Computed values

Calculations on the BiIn3Te4 (101) surface (I4/mmm) with r2SCAN+rVV10 yield an E_surf of 0.41 J m⁻².
With DFT (r2SCAN), we obtain for the (11-22) surface of BaNi3Ge2 (P63/mmc) (no spin) a WF of 3.02 eV.